Compound	Space group	Functional	Remark	Result
orthorhombic Ga2O4V	Imma, No. 74	r2SCAN+U	may be too low, without LO-TO splitting	highest lattice vibrational frequency 696 cm-1
triclinic O8SrTi4	P-1, No. 2	r2SCAN+U	-	highest lattice vibrational frequency 740 cm-1; highest longitudinal-optic mode frequency at the Brillouin zone centre 740 cm-1; first moment of the normalized phonon density of states 369 cm-1; Debye temperature from the first moment of the phonon density of states 708 K; largest phonon band gap 0 cm-1; phonon zero-point energy E_ZP 68.6 meV per atom
MgCoGaO4	P4122	r2SCAN+U	-	highest lattice vibrational frequency 761 cm-1; highest longitudinal-optic mode frequency at the Brillouin zone centre 761 cm-1; first moment of the normalized phonon density of states 434 cm-1; Debye temperature from the first moment of the phonon density of states 833 K; largest phonon band gap 12 cm-1; phonon zero-point energy E_ZP 80.8 meV per atom
hexagonal O9Sb2Si3	P6_3/m, No. 176	r2SCAN+rVV10	-	highest lattice vibrational frequency 1126 cm-1; highest longitudinal-optic mode frequency at the Brillouin zone centre 1126 cm-1; first moment of the normalized phonon density of states 471 cm-1; Debye temperature from the first moment of the phonon density of states 903 K; largest phonon band gap 150 cm-1; phonon zero-point energy E_ZP 87.5 meV per atom